{"formula": "Pb3S2Se", "sg": "Cmcm", "xc": "TASK", "calculated electronic band gap [eV]": 1.39}
{"formula": "MgCd2O3", "sg": "P-3m1", "case": "(0001)-plane biaxial strain: +1.5%", "xc": "PBEsol+D3(BJ)", "calculated electronic band gap [eV]": 0.55}
{"formula": "YScPdPt", "sg": "Amm2", "xc": "hybrid DFT (HSE06)", "calculated electronic band gap [eV]": 0.00}
{"formula": "ordered In0.25Ga0.75P0.75Sb0.25", "sg": "Pm", "xc": "hybrid DFT (HSE06)", "calculated electronic band gap [eV]": 0.56}